Calculated properties

The neutral V_O defect in Tl2Ru2O7 pyrochlore (at the O-rich extreme) was studied in r2SCAN, where its formation energy equals 0.15 eV.
The neutral V_N defect in Sc3AgN (I4/mcm, tetragonal) (at the N-rich extreme) was studied in r2SCAN, where its formation energy equals 4.52 eV.
Within r²SCAN+rVV10, the neutral V_S defect in InSiS3 (R-3, rhombohedral) (at the S-rich extreme) is found to have a formation energy of 2.88 eV.
The neutral V_Se defect in CuAsSe (Pnma, orthorhombic) (at the Se-rich extreme) was studied in r2SCAN, where its formation energy equals 2.02 eV.